DFT results

## Y$_2$BiSbO$_7$ in Imma, No. 74
PBE results
remark: doubtful
electron effective mass: 0.67 m_e

## HfGeO$_4$ in P-4m2, No. 115
PBEsol results
remark: doubtful
mean electronic relative permittivity: 5.784
long-wavelength refractive index (mean over directions): 2.405